First-principles data

## ordered PbGe₀.₅Sn₀.₅ (space group R3m, rhombohedral)
PBE results
stiffness matrix element C33: 55.51 GPa
stiffness matrix element C44: 12.58 GPa

## hcp Cu (space group P63/mmc)
PBE results
electronic density of states near the Fermi level (within about 0.2 eV): 0.319 states/eV per atom
avg. Fermi velocity vF: 9.648 10⁵ m/s

## LiAgGeO₃ (space group Pmm2, orthorhombic), -0.5% uniaxial strain along [001]
PBE results
E(ε) − E(0): 0.041 meV/atom
applied uniaxial stress (σ > 0 for tension): -0.123 GPa

## W₂ZrS₆ (space group P3m1, trigonal)
PBE+D3(BJ) results
lattice parameter along the a axis: 3.271 Å
c-axis length: 17.93 Å
ρ: 6.513 g/cm3
mean distance to the closest neighbouring atom: 2.457 Å
distance from tungsten to the closest atom in its first coordination shell: 2.430 Å
distance from W to its farthest first-shell neighbor: 2.433 Å

## Hf₃ZrS₆Se₂ (space group Pm, monoclinic)
PBE results
hole effective mass (harmonic mean over directions): 0.398 m₀

## BaPbZr₂O₆ (space group I4mm, tetragonal)
MACE-MPA-0 (machine-learned potential) results
lowest zone-centre optic mode frequency (negative when imaginary): -38.52 1/cm

## CuAlCl4 (space group Cmmm)
PBE+D3(BJ) results
formation energy per atom: -1.15 eV/atom

## InGaAsSb (space group Pmm2, orthorhombic), at 6 GPa
PET-OMat-S (machine-learned potential) results
cell volume per atom: 26.9 Å³/atom

## Hf₂ZrSiO₈ (space group P4̄m2, tetragonal), at 1.5 GPa
PBE results
lattice parameter along the a axis: 3.485 Å
c-axis length: 10.64 Å
ρ: 7.764 g/cm3
mean distance to the closest neighbouring atom: 1.985 Å
Si-site bond length averaged over the 4 nearest neighbours: 1.914 Å

## Ti (space group Fm-3m)
revPBE results
stiffness matrix element C44: 58.30 GPa

## carbon, nanosheet
rSCAN results
lowest zone-centre optic mode frequency (negative when imaginary): 898.0 1/cm

## BN (space group P-6m2)
rev-vdW-DF2 results
remark: doubtful: the result may have an error that comes from the set-up or the analysis
me*: 0.83 m₀

## indium phosphide, +1% biaxial strain in the (001) plane, other dimensions held
PBEsol results
computed band gap Eg: 0.21 eV
observed: unstrained InP (F-43m): band gap = 1.35 eV (300 K)

## AuAl (space group Pm3̄m, cubic)
PBEsol results
formation energy per atom: -0.29 eV/atom
observed: AuAl (β): formation enthalpy = -77.4 kJ/mol

## Mn₂CoNi (space group P2/m, monoclinic)
PBEsol results
distance from cobalt to the closest atom in its first coordination shell: 2.418 Å
distance from Co to its farthest first-shell neighbor: 2.446 Å

## VMnZn₆ (space group P4/mmm, tetragonal)
PBEsol results
remark: doubtful
magnetic moment per atom: 0.20 μB/atom